When MnNiAs (F-43m) is calculated with r2SCAN with spin–orbit coupling, the orbital contribution to the Mn magnetic moment with spins oriented along the a axis is 0.012 μB and the orbital contribution to the Ni magnetic moment with spins oriented along the a axis is 0.004 μB. We ran r²SCAN on SrPd3Ge (Imma) and found that its volume is 20.8 Å³ per atom. When YCo2Ga2B (P4/mmm) is calculated with r²SCAN, the volume is 14.0 Å³ per atom. We ran r²SCAN on NiPt8Au2 (C2/m, monoclinic) and found that its magnetization is 0.17 T and its spin polarization of the density of states at the Fermi level is -9 %. When CdFeTeO6 (P42nm) is calculated with r2SCAN+U, the heat of formation is -1.22 eV/atom. We ran r2SCAN+U+rVV10 on ScInVCl6 (P-31c, trigonal) and found that its number of 3p electrons per chlorine atom in filled states is 5.5 and its occupied Cl 3p band center relative to the valence band maximum is -3.70 eV. We ran r²SCAN on BaCoGa4 (Pmma) and found that its shortest Co–Ga distance is 2.28 Å and its shortest Ba–Ga distance is 3.34 Å. We ran r²SCAN on Co7Ir (Fm-3m, cubic) and found that its closest Co–Co contact distance is 2.53 Å and its shortest Co–Ir distance is 2.53 Å. When Y4NiGa3 (Pmm2, orthorhombic) is calculated with r²SCAN, the DOS at E_F is 0.68 per eV per atom. When C19H8AuCl10Tl (P-1, triclinic) is calculated with r2SCAN+rVV10, the number of 2p electrons per carbon atom in filled states is 3.0, the number of 1s electrons per hydrogen atom in filled states is 0.7, the occupied H 1s band center relative to the valence band maximum is -5.39 eV, the number of 3p electrons per chlorine atom in filled states is 5.0 and the occupied Cl 3p band center relative to the valence band maximum is -3.68 eV. When TaPd4Pt4 (I4/mmm, tetragonal) is calculated with r²SCAN, the real permittivity ε′ at 633 nm is -3.7 and the ε_2 at 633 nm is 27. When YZnSi (P63/mmc, hexagonal) is calculated with r²SCAN, the G is 67.6 GPa, the Young's modulus E is 163 GPa, the transverse contraction ratio is 0.20, the mass density is 5.17 g/cm³, the incompressibility K is 89.2 GPa and the universal anisotropy index A^U is 0.31. We ran r2SCAN+rVV10 shifted to the HSE06 gap on K2NaInBr4 (P2/m, monoclinic) and found that its refractive index at 589 nm for light polarized at 8° to a is 1.88, its refractive index for 589 nm light polarised parallel to the b-axis is 1.88 and its refractive index (589 nm, nearly ⊥ ab plane) is 1.90. We ran r2SCAN with spin–orbit coupling on BaSrCeZrO6 (P-1, triclinic) and found that its valence-band spin-splitting energy is 0.00 meV, its valence-band spin-splitting coefficient α is 0.00 eV Å, its spin-orbit-induced spin splitting in the conduction band is 0.00 meV and its linear spin-splitting coefficient of the conduction band is 0.00 eV Å. When NiPtAs4 (P21/c, monoclinic) is calculated with HSE06, the calculated band gap with SOC is 0.00 eV. We ran r²SCAN on Cr3RhP4 (Pm, monoclinic) and found that its worst-axis resistivity scaling figure of merit ρ_0 × λ is 40.8 ×10⁻¹⁶ Ω m² and its spin polarisation of the current is 30 %.